{"compound": "AuAl2", "space_group": "Fm-3m", "system": "dissolved Mo, rich limits set by the pure elements or spontaneous vacancies, ignoring other compounds", "method": "optB86b-vdW on r²SCAN geometries", "remark": "the same calculation in r2SCAN missed its lab check; a moment differs between the k-meshes; may not be converged with the cell's size; this route is in doubt", "activation energy for Al-vacancy-mediated diffusion at equilibrium under Au-rich conditions, referenced to the most stable site [eV]": 2.19, "equilibrium activation energy for diffusion by the Al vacancy mechanism, relative to its most stable site (Al-rich limit) [eV]": 4.00}
{"compound": "RhAl intermetallic", "space_group": "Pm-3m, no. 221", "system": "Fe impurity, Δμi ≤ 0 and vacancy E_f ≥ 0 as the only bounds on the rich limits, no limits from other compounds", "method": "PBEsol on r²SCAN geometries", "remark": "the same calculation in r2SCAN missed its lab check", "activation energy for Al-vacancy-mediated diffusion at equilibrium under Rh-rich conditions, referenced to the most stable site [eV]": 2.75, "equilibrium activation energy for diffusion by the Al vacancy mechanism, relative to its most stable site (Al-rich limit) [eV]": 7.20}